Q: What does optB88-vdW give for ordered Ta0.5Nb0.5C (P4/mmm) (under biaxial strain of -1% in the (110) plane)?
A: The density of states within about 0.2 eV of the Fermi energy is 0.333 states/eV per atom and the avg. Fermi velocity v_F is 8.674 10⁵ m/s.

Q: What does PBEsol give for ordered Sn0.5Ge0.5 (P63mc) ([0001] axis strained uniaxially by -1.2%)?
A: The density of states within about 0.2 eV of the Fermi energy is 0.041 states/eV per atom.

Q: What does PBE+D3(BJ) give for VSnS3Se (P3m1) (-1.2% uniaxial strain along [1-100])?
A: The density of states within about 0.2 eV of the Fermi energy is 0.380 states/eV per atom, the electron spin polarization in an energy window around E_F is 74.19 %, the largest local spin magnetic moment μ_spin is 1.179 μ_B, the strain energy E_s is 0.815 meV per atom and the uniaxial tensile stress (negative in compression) is -1.103 GPa.

Task: estimate the r²SCAN result for cubic vanadium monocarbide.
Answer: density of states within about 0.2 eV of the Fermi energy 0.542 states/eV per atom and avg. Fermi velocity v_F 4.873 10⁵ m/s